[rev-vdW-DF2] CH3CCH(ads) → CH3CC(ads) + H(ads) on Al-terminated NiAl(100) (remark: not checked against measurements): ΔE_r (each adsorbed species calculated separately) = 0.40 eV